DFT results

With LDA (VWN), we obtain for Ge₂SbGaTe₅ (P3m1, no. 156) (remark: doubtful: the k-mesh, or the interpolation on it, may be too coarse) an electronic DOS in a window of about ±0.2 eV centered on the Fermi energy of 0.305 states/eV per atom.
Calculations on Co₃Ni₃Cd₂C₂ (P4mm, no. 99) (+1.5% biaxial strain in the (110) plane) with DFT-LDA yield a total magnetic moment per atom of 0.00 μB/atom.
Calculations on gamma-gallium monoselenide (+3% biaxial strain in the (0001) plane, other dimensions held) with PBE+D3(BJ) yield a ΔE vs. the undeformed cell of 14.24 meV/atom and an avg. in-plane stress (+ = tension) of 3.084 GPa.
Calculations on ordered InAs₀.₆Sb₀.₄ (I4̄m2, no. 119) (-2.4% biaxial strain in the (001) plane) with DFT (PBEsol) yield a mean atomic volume of 30.0 Å³/atom.